DFT results

Q: What does r2SCAN give for rhombohedral Sc4TiTa3N8 in R-3m, no. 166?
A: The resistivity times mean free path along worst axis is 13.7 ×10⁻¹⁶ Ω m².

Task: estimate the r2SCAN result for tetragonal Ta5Nb4Pd in P4/mmm, no. 123.
Answer: resistivity times mean free path along worst axis 13.1 ×10⁻¹⁶ Ω m²

Q: What does r²SCAN+rVV10 give for SrLa2P in R3m?
A: The resistivity times mean free path along worst axis is 83.9 ×10⁻¹⁶ Ω m² and the spin polarisation of current is -8 %.

Task: estimate the r2SCAN result for NiPt in Cmcm.
Answer: resistivity times mean free path along worst axis 10.9 ×10⁻¹⁶ Ω m² and spin polarisation of current 38 %

Q: What does r²SCAN+rVV10 give for SrCuSb in I41md?
A: The resistivity times mean free path along worst axis is 475 ×10⁻¹⁶ Ω m².

Task: estimate the r2SCAN result for SrCa2Pd9 in R-3m.
Answer: resistivity times mean free path along worst axis 30.9 ×10⁻¹⁶ Ω m²

Task: estimate the r²SCAN+rVV10 result for La8Sb5As in I-4.
Answer: resistivity times mean free path along worst axis 33.9 ×10⁻¹⁶ Ω m²

Task: estimate the r2SCAN result for orthorhombic Ca5LaAu6 in Cmmm, no. 65.
Answer: resistivity times mean free path along worst axis 14.8 ×10⁻¹⁶ Ω m²

Task: estimate the r2SCAN result for monoclinic MnFe3Ga in P2_1/m, no. 11.
Answer: resistivity times mean free path along worst axis 14.4 ×10⁻¹⁶ Ω m² and spin polarisation of current 79 %

Task: estimate the r2SCAN result for tetragonal PdCu4Au5 in P4/mmm, no. 123.
Answer: resistivity times mean free path along worst axis 12.4 ×10⁻¹⁶ Ω m²

Task: estimate the r2SCAN result for monoclinic Mg3Ag4Zn2 in C2/m, no. 12.
Answer: resistivity times mean free path along worst axis 12.3 ×10⁻¹⁶ Ω m²

Q: What does r2SCAN give for tetragonal TaVAl2 in I4/mmm, no. 139?
A: The resistivity times mean free path along worst axis is 15.4 ×10⁻¹⁶ Ω m².